DFT results

r²SCAN+SOC gives n-type conduction in cadmium oxide in Fm3̄m, no. 225 (remark: The undoped crystal's own electrons and holes change the coefficient by 10 μV/K or more up to 10¹⁸ per cm³ at 300 K, up to 10¹⁹ at 600 K and up to 10¹⁹ at 900 K, and the second set's often at heavier doping and lower temperature too. Those values hang on the gap, and on giving electrons and holes the same relaxation time. r2SCAN usually makes a gap too narrow. HSE06 gives these bands a gap of 0.88 eV) an absolute Seebeck coefficient S(T = 600 K) at doping level N = 1e+18 cm⁻³ of -15 uV/K, an absolute Seebeck coefficient S(T = 600 K) at doping level N = 1e+19 cm⁻³ of -45 uV/K and an absolute Seebeck coefficient S(T = 600 K) at doping level N = 1e+20 cm⁻³ of -47 uV/K.

r²SCAN+SOC predicts that n-type conduction in CsNaTiO₃ in Cmcm, no. 63 has an absolute Seebeck coefficient S(T = 300 K) at doping level N = 1e+18 cm⁻³ of -600 uV/K, an absolute Seebeck coefficient S(T = 300 K) at doping level N = 1e+19 cm⁻³ of -403 uV/K, an absolute Seebeck coefficient S(T = 300 K) at doping level N = 1e+20 cm⁻³ of -216 uV/K and an absolute Seebeck coefficient S(T = 300 K) at doping level N = 1e+21 cm⁻³ of -78 uV/K.

r²SCAN+SOC predicts that n-type conduction in barium gallate in Ama2, no. 40 has a highest power factor normalised by the relaxation time at 300 K of 2.6 ×10¹⁰ W/(m K² s), a highest power factor normalised by the relaxation time at 600 K of 7.1 ×10¹⁰ W/(m K² s) and a highest power factor normalised by the relaxation time at 900 K of 13 ×10¹⁰ W/(m K² s).

HSE06+SOC predicts that holes in Y2TeO6 in P212121 (remark: The holes are so heavy that they may hop rather than move in bands, which the calculation assumes) has a highest power factor normalised by the relaxation time at 300 K of 5.9 ×10¹⁰ W/(m K² s), a highest power factor normalised by the relaxation time at 600 K of 5.6 ×10¹⁰ W/(m K² s) and a highest power factor normalised by the relaxation time at 900 K of 5.1 ×10¹⁰ W/(m K² s).

r²SCAN+U gives Na2MnCl4 in Pbam a single-axis rms displacement u_rms (Na, 298 K) of 0.168 angstrom, a single-axis rms displacement u_rms (Mn, 298 K) of 0.128 angstrom and a single-axis rms displacement u_rms (Cl, 298 K) of 0.134 angstrom.

r²SCAN+rVV10 and HSE06 predicts that Sr2MnAs2 in Cmc21 has a C11 of 95.9 GPa, a C12 of 31.0 GPa, a C13 of 30.6 GPa, a C22 of 74.1 GPa, a C23 of 33.4 GPa and a C33 of 67.1 GPa.

r²SCAN+SOC predicts that electrons in Te2Se in R3m (remark: The undoped crystal's own electrons and holes change the coefficient by 10 μV/K or more up to 10¹⁹ per cm³ at 600 K and up to 10²⁰ at 900 K, and the second set's often at heavier doping and lower temperature too. Those values hang on the gap, and on giving electrons and holes the same relaxation time. r2SCAN usually makes a gap too narrow. HSE06 gives these bands a gap of 0.41 eV) has a highest power factor normalised by the relaxation time at 300 K of 12 ×10¹⁰ W/(m K² s), a highest power factor normalised by the relaxation time at 600 K of 31 ×10¹⁰ W/(m K² s) and a highest power factor normalised by the relaxation time at 900 K of 48 ×10¹⁰ W/(m K² s).

HSE06 gives MnGeO₄ in Cmmm, no. 65 an ion-clamped dielectric constant of 5.85, a refr. index of 2.42, an optical anisotropy Δn of 0.366, a R (below E_g) of 0.172 and an electronic polarizability α_e of 8.23 Å³ per formula unit.

r²SCAN+SOC predicts that n-type conduction in dicalcium germanide in Pnma, no. 62 (remark: The undoped crystal's own electrons and holes change the coefficient by 10 μV/K or more up to 10¹⁸ per cm³ at 600 K and up to 10¹⁹ at 900 K, and the second set's often at heavier doping and lower temperature too. Those values hang on the gap, and on giving electrons and holes the same relaxation time. r2SCAN usually makes a gap too narrow. HSE06 gives these bands a gap of 0.74 eV) has an absolute Seebeck coefficient S(T = 300 K) at doping level N = 1e+18 cm⁻³ of -375 uV/K, an absolute Seebeck coefficient S(T = 300 K) at doping level N = 1e+19 cm⁻³ of -188 uV/K, an absolute Seebeck coefficient S(T = 300 K) at doping level N = 1e+20 cm⁻³ of -79 uV/K and an absolute Seebeck coefficient S(T = 300 K) at doping level N = 1e+21 cm⁻³ of -38 uV/K.

r2SCAN gives DyNbO4 in C2/c a wavenumber of the most intense infrared band of 586 cm⁻¹, an IR intensity of the most intense mode of 1535 km/mol, a sum of infrared (IR) band intensities of 6440 km/mol and a maximum polar-mode LO frequency ω_LO of 844 cm⁻¹.

r²SCAN+SOC gives delafossite CuRhO₂ in R3̄m, no. 166 (remark: The undoped crystal's own electrons and holes change the coefficient by 10 μV/K or more up to 10¹⁹ per cm³ at 900 K, and the second set's often at heavier doping and lower temperature too. Those values, of which some even have their sign reversed, hang on the gap, and on giving electrons and holes the same relaxation time. r2SCAN usually makes a gap too narrow. HSE06 gives these bands a gap of 2.26 eV) an undoped Seebeck coefficient at 600 K in the density-of-states scattering model of -816 uV/K and an undoped Seebeck coefficient at 900 K in the density-of-states scattering model of -558 uV/K.

r²SCAN+SOC predicts that NbIrSi in Pnma, no. 62 (remark: The undoped crystal's own electrons and holes change the coefficient by 10 μV/K or more up to 10²¹ per cm³ at 300 K, up to 10²¹ at 600 K and up to 10²¹ at 900 K, and the second set's often at heavier doping and lower temperature too. Those values, of which some even have their sign reversed, hang on the overlap, and on giving electrons and holes the same relaxation time. HSE06 gives these bands no gap) has a 300 K intrinsic carrier concentration of 6.7e+20 cm^-3, a 600 K intrinsic carrier concentration of 8e+20 cm^-3 and a 900 K intrinsic carrier concentration of 1.1e+21 cm^-3.

r²SCAN+U predicts that K₂MnF₅·H₂O in P2₁/m, no. 11 has a theoretical min. direct gap of 2.19 eV.

r²SCAN+SOC gives n-type conduction in Al₂SnS₄ in Cccm, no. 66 an absolute Seebeck coefficient S(T = 300 K) at doping level N = 1e+18 cm⁻³ of -502 uV/K, an absolute Seebeck coefficient S(T = 300 K) at doping level N = 1e+19 cm⁻³ of -305 uV/K, an absolute Seebeck coefficient S(T = 300 K) at doping level N = 1e+20 cm⁻³ of -125 uV/K and an absolute Seebeck coefficient S(T = 300 K) at doping level N = 1e+21 cm⁻³ of -57 uV/K.

r²SCAN+rVV10 gives americium(II) iodide in P2₁/c, no. 14 a single-axis rms displacement u_rms (Am, 0 K) of 0.039 angstrom and a single-axis rms displacement u_rms (I, 0 K) of 0.046 angstrom.

r²SCAN+SOC predicts that holes in the valence band of NaBaP in P6̄2m, no. 189 has an absolute Seebeck coefficient S(T = 900 K) at doping level N = 1e+18 cm⁻³ of 647 uV/K, an absolute Seebeck coefficient S(T = 900 K) at doping level N = 1e+19 cm⁻³ of 454 uV/K, an absolute Seebeck coefficient S(T = 900 K) at doping level N = 1e+20 cm⁻³ of 273 uV/K and an absolute Seebeck coefficient S(T = 900 K) at doping level N = 1e+21 cm⁻³ of 157 uV/K.

r²SCAN+rVV10 gives Gd(NO3)(OH)2 in P21 (remark: without LO-TO splitting) a highest optical phonon frequency at Γ of 3719 cm⁻¹.

r2SCAN gives CdZn₂S₃ in Cc, no. 9 a F_vib including zero-point energy at 50 K of 36 meV per atom, a F_vib including zero-point energy at 100 K of 32 meV per atom, a F_vib including zero-point energy at 200 K of 15 meV per atom, a F_vib including zero-point energy at 298 K of -13 meV per atom, a F_vib including zero-point energy at 600 K of -141 meV per atom and a F_vib including zero-point energy at 1000 K of -369 meV per atom.

r²SCAN+rVV10 predicts that SrAg₂TeSe in P3m1, no. 156 (remark: without LO-TO splitting) has a highest optical phonon frequency at Γ of 153 cm⁻¹.

r²SCAN+rVV10 predicts that BaPdS2 in Cmcm (at 300 K) has an upper cut-off frequency enclosing 50% of the integrated spectral thermal conductivity κ(ω) for 100 nm grains of 68 cm⁻¹ and an upper cut-off frequency enclosing 90% of the integrated spectral thermal conductivity κ(ω) for 100 nm grains of 165 cm⁻¹.

r²SCAN+U predicts that FeAl(BO3)2 in R-3 (at 600 K) has a phononic part of the thermal conductivity of 9.6 W m⁻¹ K⁻¹, a k_L (no isotope scattering) of 9.9 W m⁻¹ K⁻¹, a lattice thermal conductivity of a polycrystal with 100 nm grains of 7.6 W m⁻¹ K⁻¹, a lattice component of thermal diffusivity of 2.4 mm²/s, a constant-volume volumetric heat capacity ρc_v of 4.08 MJ/(m³ K) and a specific-heat-weighted anharmonic phonon linewidth in percent of frequency of 1.9.

r²SCAN+SOC gives n-type conduction in SrVO₂(PO₄) in P2₁/c, no. 14 (remark: The electrons are so heavy that they may hop rather than move in bands, which the calculation assumes) an absolute Seebeck coefficient S(T = 300 K) at doping level N = 1e+18 cm⁻³ of -726 uV/K, an absolute Seebeck coefficient S(T = 300 K) at doping level N = 1e+19 cm⁻³ of -527 uV/K, an absolute Seebeck coefficient S(T = 300 K) at doping level N = 1e+20 cm⁻³ of -329 uV/K and an absolute Seebeck coefficient S(T = 300 K) at doping level N = 1e+21 cm⁻³ of -136 uV/K.

HSE06+SOC gives n-type conduction in AuSbF₆ in Fm3̄m, no. 225 an absolute Seebeck coefficient S(T = 900 K) at doping level N = 1e+18 cm⁻³ of -547 uV/K, an absolute Seebeck coefficient S(T = 900 K) at doping level N = 1e+19 cm⁻³ of -350 uV/K and an absolute Seebeck coefficient S(T = 900 K) at doping level N = 1e+20 cm⁻³ of -166 uV/K.

r2SCAN predicts that lonsdaleite silicon (at 300 K) has a cubic-to-harmonic force ratio in percent at classical thermal displacements of 14, a four-phonon share of heat-carrying phonon scattering in per cent of 7 and a percentage contribution of tunneling to thermal conductivity of 0.00.